Within GGA-PBE, K3Fe2Cl7 (space group I4/mmm, No. 139) is found to have a volume of 26 Å³/atom.

InGaNSb (space group P3m1, No. 156) was studied in MACE-MPA-0 (machine-learned potential), where its volume equals 22 Å³/atom.